DFT results

monoclinic HfO2 (P21/c), Mg on Hf's site next to N on O's site, charge 0, spin 1/2, on the O site with 3 Hf at a mean 2.08 Å, about C1 symmetry, nucleus: Hf with 7 O at 2.05 to 2.25 Å, 3.02 Å from the atom with the most spin | HSE06 (remark: the isotropic part lacks core polarization) | hafnium-177 hyperfine interaction tensor eigenvalue closest to zero: 19.5 MHz | ¹⁷⁷Hf A-tensor eigenvalue of intermediate magnitude: 19.6 MHz | ¹⁷⁷Hf principal hyperfine coupling constant (largest in magnitude): 26.3 MHz